Calculated properties

crystal & symmetry & system & functional & remark & substitution energy [eV] \\
\hline
SnZnCu2Se4 & I-42m, no. 121 & B_Sn, 1 out of 4 & r2SCAN+SOC & doubtful: it includes the strain energy of another functional's geometry & 1.38 \\
InCuMg4 & C2/c, no. 15 & Zn_Mg (13-fold site), 1 out of 16 & PET-MAD-S 1.6 (machine-learned potential) & - & 0.35 \\
scheelite HfGeO4 & - & Ir_Hf, 1 out of 10 & PBEsol & doubtful: two programs disagree under PBEsol & 11.27 \\
M'-type TaYO4 & - & Sc_Y, 1 out of 4 & AM05 & doubtful: it includes the strain energy of another functional's geometry & 0.87 \\